We ran ωB97M-V//ωB97X-D3(BJ) on the gas-phase dissociation Me-amd → CH3NCNCH3 + CH3 (parent molecule: the neutral radical of the N,N'-dimethylacetamidinato ligand) (remark: not checked against measurements) and found that its bond dissociation energy at 0 K is 1.15 eV.

When the gas-phase dissociation RuMeF → RuMe + F is calculated with CCSD(T)//ωB97X-D3(BJ) (remark: not checked against measurements), the bond dissociation energy at 0 K is 4.68 eV.